DFT results

tetragonal KCrF₃
functional: DFT (PBE)
net spin moment: 0.80 μB per atom